Calculations on GaBiO4 (Cmmm) (+2.25% [100]/[001] shear strain) with DFT (LDA) (remark: doubtful) yield a lowest optical phonon at the zone centre (negative if imaginary) of 25.32 cm⁻¹. With PBE0+SOC, we obtain for Tl2Ga2Se3Te (R3m) a computed smallest direct gap of 0.981 eV. Calculations on BaMg (Imma) with N12 yield a volume of 40.3 Å³/atom. With MACE-MPA-0+D3(BJ) (machine-learned potential), we obtain for LuTaO4 (lutetium tantalate) (Cmc2_1) a bulk modulus of 133 GPa. Calculations on In5P3AsSb (Cm) with PET-MAD-S 1.6 (machine-learned potential) yield a shear modulus (Hill average) of 27.10 GPa, a Young's modulus (Hill average) of 70.30 GPa, a Poisson's ratio (Hill average) of 0.297, a Vickers hardness (empirical estimate) of 4.092 GPa, a longitudinal speed of sound in a polycrystal of 4.273 km/s and a transverse speed of sound in a polycrystal of 2.295 km/s. With WC, we obtain for Cs2CdGeCl6 (Fm-3m) an electron effective mass of 0.30 m_e. With DFT-PBEsol, we obtain for wurtzite BeO (P63mc) (+3.6% uniaxial strain along [1-100], other dimensions held) an energy relative to the unstrained cell of 10.91 meV/atom and a uniaxial stress, positive in tension of 14.57 GPa. Calculations on Na2AgAuTe2 (P-6m2) with DFT (LDA) (remark: doubtful: it includes the strain energy of another functional's geometry) yield a formation energy of -0.47 eV/atom. Calculations on MgTaIr2 (I4/mmm) with OFR2 yield a volume of 15.2 Å³/atom. Calculations on Zr2Nb2VN5 (P3m1) with DFT-PBEsol yield an elastic constant C33 of 751.4 GPa, an elastic constant C44 of 154.9 GPa, a Poisson's ratio (Hill average) of 0.243, a longitudinal speed of sound in a polycrystal of 8.374 km/s, a transverse speed of sound in a polycrystal of 4.879 km/s and an elastic Debye temperature of 730.6 K. With TASK, we obtain for Ag2In2TeSe3 (C2) an electron effective mass of 0.12 m_e. With PET-MAD-S 1.6 (machine-learned potential), we obtain for InSc2Hf (P4/mmm) (remark: doubtful: it relaxed to a cell whose proportions differ from the given one's by over 8%) a shear modulus (Hill average) of 39.12 GPa, a Young's modulus (Hill average) of 97.28 GPa, an elastic constant C11 of 121.1 GPa, an elastic constant C12 of 13.08 GPa, an elastic constant C13 of 53.29 GPa and an elastic constant C33 of 87.65 GPa. With r2SCAN+rVV10, we obtain for ordered NbSe0.5S1.5 (P-3m1) a density of states within about 0.4 eV of the Fermi level of 0.515 states/eV per atom and an energy of mixing from NbSe2 and NbS2 in the P-3m1 structure of -0.535 meV/atom. With DFT (LDA), we obtain for Zn2HgSbI3 (Pm) (remark: doubtful: the gap is so narrow that the bands may be inverted) an electron effective mass of 0.08 m_e. With SevenNet-0 (machine-learned potential), we obtain for Na5Ga2 (R-3m) a volume of 26.5 Å³/atom. With DFT-HSE06, we obtain for Hg3PbS3Te (Pmn21) an electron effective mass of 0.32 m_e. With DFT-r2SCAN, we obtain for RuPSe (P2_1/c) (pressure: 9 GPa) (remark: without LO-TO splitting) a highest zone-center phonon of 414 cm-1. With r2SCAN+D4, we obtain for In2Al5P3As4 (R3m) (-1.5% uniaxial strain parallel to [0001]) an energy relative to the unstrained cell of 2.221 meV/atom and a uniaxial stress, positive in tension of -2.047 GPa. With optPBE-vdW, we obtain for HfSn2 (Cmcm) (biaxially strained by -1.5% in the (001) plane) a volume of 23.1 Å³/atom. Calculations on NbWSSe3 (P3m1) with HSE06+D3(BJ) yield a density of states within about 0.2 eV of the Fermi level of 0.375 states/eV per atom, a shear modulus (Hill average) of 45.28 GPa, a Young's modulus (Hill average) of 111.0 GPa, an elastic constant C11 of 210.4 GPa, an elastic constant C12 of 50.96 GPa and an elastic constant C13 of 12.96 GPa. Calculations on Ba2ReH7 (Cm) with WC yield a hole mass (harmonic mean over directions) of 3.001 m_e. With rVV10, we obtain for PtV2S4Se2 (C2/m) a formation energy of -0.68 eV/atom. Calculations on Rb2P3N3 (Fmmm) with r2SCAN+D3(BJ) (remark: doubtful: the cell and its end members may not have kept one structure) yield an energy of mixing from RbN3 and RbP3 in the I4/mcm structure of 134.0 meV/atom. With DFT-r2SCAN, we obtain for Sc2Zn2AsSbO2 (P4mm) a volume of 16.6 Å³/atom. Calculations on Zn6Te5O (Pm) with DFT-HSE06 yield a computed band gap of 0.40 eV. Calculations on NbPtZn (P-6m2) with revTPSS yield a density of states within about 0.2 eV of the Fermi level of 0.416 states/eV per atom and a mean Fermi velocity of 5.790 10⁵ m/s. With DFT (LDA), we obtain for ordered BaGa0.5Al0.5 (R3m) a bulk modulus of 24 GPa. Calculations on In4Sb3Se (Pmm2) with SevenNet-l3i5 (machine-learned potential) (remark: without LO-TO splitting) yield a highest zone-center phonon of 127 cm-1. With rev-vdW-DF2, we obtain for SrRuCdH6 (Cm) a computed smallest direct gap of 2.360 eV. With DD-r2SCANH, we obtain for MgCd2SbClI2 (Pm) a computed band gap of 2.08 eV. With DFT-r2SCAN, we obtain for NaBeBi (P63/mmc) (remark: doubtful: two programs disagree under PBEsol) an electron effective mass of 0.44 m_e. Calculations on Mg2MoO5 (Cmcm) with rMS-RPBEl yield a hole mass (harmonic mean over directions) of 1.885 m_e.